Compound	Symmetry	Case	Theory	Remark	min. optical phonon freq. at Γ (imag. as negative) [cm^-1]
TiSnPtSe$_{6}$	P312	-	rVV10	doubtful: it relaxed to a cell whose proportions differ from the given one's by over 8%	-63.76
Cu3Au-type HfPt$_{3}$	-	-	HSE06	-	114.3
BaCuSn$_{3}$	I4mm	-0.5% isotropic strain within the (100) plane	PBEsol	-	66.22
B19 VPt	Pmma	uniaxial strain ∥ [001]: +4.5%, transverse dimensions constant	PBEsol	-	88.15
Ga$_{2}$Se$_{2}$Te	I4$_{1}$md	-	HSE06	-	42.50
Al$_{2}$Ga$_{2}$SbAs$_{3}$	Pmm2	+0.75% isotropic strain within the (001) plane	GFN1-xTB (tight binding)	-	16.11
Zn$_{7}$Se$_{6}$Te	R3m	-	PBEsol	-	26.91
Fe2Co2PtNi	P4/mmm	-	EAM (force field)	-	109.2